CsCl-type TbZn(100) on a monoclinic InTaO4(010) substrate | r2SCAN+rVV10 (remark: this method failed a lab check: work of separation) | W_sep 3.04 J m-2
Tc4N (C2/m), (100) surface | r2SCAN meta-GGA | specific surface energy 2.2 J m-2
rutile RuO2(101) on a tetragonal TiSb2(101) substrate, fit 2 | r2SCAN+rVV10 | W_sep 2.39 J m-2 | smallest cross-interface atomic separation 1.76 Å | work function difference (RuO2 minus TiSb2) 1.12 eV
hexagonal Ti2AlC(0001) on a trigonal MgO2H2(0001) substrate, fit 2 | r2SCAN+rVV10 (remark: this method failed a lab check: work of separation) | W_sep 0.546 J m-2
orthorhombic ZnGeN2(100) covered by orthorhombic MgGeN2(100), fit 2 | r2SCAN+rVV10 with HSE06 band edges | band offset VBM(MgGeN2) − VBM(ZnGeN2) -0.372 eV | band offset CBM(MgGeN2) − CBM(ZnGeN2) 0.530 eV
monoclinic Zn3Mo2O9(10-2) covered by cubic CaO(100), fit 2 | r2SCAN+rVV10 with HSE06 band edges | band offset VBM(CaO) − VBM(Zn3Mo2O9) 0.801 eV | band offset CBM(CaO) − CBM(Zn3Mo2O9) 1.71 eV
Fm-3m Ag(110) on R-3c GaF3(10-14) | r2SCAN+rVV10 (remark: this method failed a lab check: work of separation) | W_sep 0.444 J m-2
film of Pd3Hf on amorphous ZrO2 | r2SCAN meta-GGA (remark: a learned potential made the glass) | work function Φ of the detached electrode 4.25 eV | unrelaxed interfacial separation energy per unit area 1.93 J m-2